First-principles data

HSE06 run on Ag-Cu compound AgCu [I4₁/amd, No. 141] finished: average DOS within approximately ±0.2 eV of the Fermi level = 0.225 states/eV per atom, mean magnitude of the group velocity on the Fermi surface = 14.99 10⁵ m/s
HSE06 run on Ni-Al compound NiAl [Amm2, No. 38], using the AgAl cell parameters finished: average DOS within approximately ±0.2 eV of the Fermi level = 0.352 states/eV per atom